DFT results

According to HSE06-D3(BJ)//r²SCAN+rVV10, the reaction ZnH* + F* → Zn vacancy + ZnHF(g) at a top Zn atom (originally bonded to 4 F and 1 O) on fluorinated wz-ZnO(10-10), 11.9 F nm⁻² (periodic surface cell, 1.34 nm² in area) (remark: not checked against measurements; a state may be metastable; the surface is metastable, as it has a lower form) has an E_des of the etch product of 1.83 eV. According to HSE06-D3(BJ)//r²SCAN+rVV10, the reaction Hf(C2H5)4* → Hf vacancy + Hf(C2H5)4(g) at a top Hf atom (originally bonded to 4 O and 3 Cl) on chlorinated monoclinic HfO2(-111) surface at a Cl coverage of 9.2 nm⁻² (periodic surface cell, 1.31 nm² in area) (remark: not checked against measurements; includes the strain of a crowded layer; may include a rearrangement of the surface) has an E_des of the etch product of 1.64 eV. According to rev-vdW-DF2//r²SCAN+rVV10, the reaction Zn(NMe2)2* → Zn vacancy + Zn(NMe2)2(g) at a top Zn atom (originally bonded to 5 F) on (110) facet of ZnF2 (periodic surface cell, 1.65 nm² in area) (remark: not checked against measurements; a state may be metastable) has an E_des of the etch product of 2.69 eV. At the RPBE//r²SCAN+rVV10 level, the reaction Co(CH3CN)2* + 2 Cl* → Co vacancy + CoCl2(CH3CN)2(g) at a top Co atom (originally bonded to 5 Cl) on (10-14) facet of CoCl2 (periodic surface cell, 1.49 nm² in area) (remark: not checked against measurements) shows an E_des of the etch product of -0.22 eV. According to RPBE//r²SCAN+rVV10, the reaction Cu(HCOO)* → Cu(HCOO)(g) at the added Cu atom (originally bonded to 3 Cu) on Cu(111) with a single adatom (periodic surface cell, 1.37 nm² in area) (remark: not checked against measurements) has an E_des of the etch product of 1.98 eV. According to rev-vdW-DF2//r²SCAN+rVV10, the reaction Al(acac)3* → Al vacancy + Al(acac)3(g) at a top Al atom (originally bonded to 4 F and 2 O) on amorphous AlOF (on a reconstructed surface, cell area 1.39 nm²) (remark: not checked against measurements; a state may be metastable; crowded by its periodic images; one site of one small amorphous model) has an E_des of the etch product of 2.61 eV. At the ωB97M-V//r²SCAN+rVV10 level, the reaction Hf* + 4 F* → Hf vacancy + HfF4(g) at a top Hf atom (originally bonded to already come out onto the surface, 6.3 Å from its site, and has 6 F) on fluorinated (-111) facet of m-HfO2 carrying 18.3 F per square nanometre (on a reconstructed surface, cell area 1.31 nm²) (remark: not checked against measurements; the surface has many rebuilt forms, and lower ones may exist; the surface is metastable, as it has a lower form) shows an E_des of the etch product of 2.95 eV. At the RPBE//r²SCAN+rVV10 level, the reaction Mg(acac)2* → Mg vacancy + Mg(acac)2(g) at a top Mg atom (originally bonded to 5 Cl) on (10-14) facet of MgCl2 (periodic surface cell, 1.56 nm² in area) (remark: not checked against measurements) shows an E_des of the etch product of 0.13 eV. According to RPBE//r²SCAN+rVV10, the reaction Ir(HCOO)* → Ir(HCOO)(g) at the added Ir atom (originally bonded to 3 Ir) on Ir(111) with a single adatom (periodic surface cell, 1.59 nm² in area) (remark: not checked against measurements; another spin state is close in energy) has an E_des of the etch product of 4.89 eV. At the RPBE//r²SCAN+rVV10 level, the reaction Zr(hfac)2* + 2 F* → Zr vacancy + ZrF2(hfac)2(g) at a top Zr atom (originally bonded to 6 F) on amorphous ZrF4 (periodic surface cell, 1.39 nm² in area) (remark: not checked against measurements; crowded by its periodic images; one site of one small amorphous model) shows an E_des of the etch product of -0.23 eV. At the rev-vdW-DF2//r²SCAN+rVV10 level, the reaction Al(acac)* + 2 F* → Al vacancy + AlF2(acac)(g) at a top Al atom (originally bonded to 5 F) on 5-fold site of α-AlF3(01-12) (periodic surface cell, 1.92 nm² in area) (remark: not checked against measurements) shows an E_des of the etch product of 4.74 eV. According to ωB97M-V//r²SCAN+rVV10, the reaction Hf(CF3COO)* + 3 F* → Hf vacancy + HfF3(CF3COO)(g) at a top Hf atom (originally bonded to 6 F) on (100) facet of HfF4 (periodic surface cell, 1.52 nm² in area) (remark: not checked against measurements) has an E_des of the etch product of 4.10 eV.